At the DFT (r2SCAN) level, a periodically ordered alloy containing 1 Be_In per 8 In lattice sites in InP (F-43m, No. 216) (In<sub>7</sub>BeP<sub>8</sub> (F-43m), uncharged cell, stretched in the [111] direction with all other strains free to relax) shows a d(Be–P) of the most stretched bond at tensile strain ε = 0% of 2.281 Å, a d(Be–P) of the most stretched bond at tensile strain ε = 1% of 2.301 Å, a d(Be–P) of the most stretched bond at tensile strain ε = 2.5% of 2.333 Å, a d(Be–P) of the most stretched bond at tensile strain ε = 5% of 2.407 Å, a d(Be–P) of the most stretched bond at tensile strain ε = 7.5% of 2.541 Å and a d(Be–P) of the most stretched bond at tensile strain ε = 8.8% of 2.706 Å.